Calculated properties

Compound & Symmetry & Case & Functional & Remark & Lowest ω$_{opt}$(Γ) (< 0 if imaginary) [1/cm] \\
\hline
Be & P6$_{3}$/mmc, hexagonal & under biaxial strain of -1.6% in the (0001) plane & optB86b-vdW & - & 468.4 \\
Au2Pb & Fd-3m & -0.8% biaxial strain in the (001) plane & EAM (force field) & - & 45.15 \\
Mn2Fe3Pd7 & Fmmm & - & PET-OMat-S (machine-learned potential) & not the ground state & 64.12 \\
HfSSe & - & isolated sheet, uniaxially strained by +3.2% along a shortest lattice vector & DFT-PBEsol & - & 102.4 \\